Crystal  Space group  Case  Theory  Remark  Shortest distance from Ba to its first shell of neighbours [Å]  Longest distance from Ba to its first shell of neighbours [Å]
Ba2BiSbO6  No. 148  +2% biaxial strain parallel to (0001)  r²SCAN  doubtful: two programs disagree under PBEsol  2.807  2.807
BaHBrCl  No. 6  -  r²SCAN  -  3.248  4.057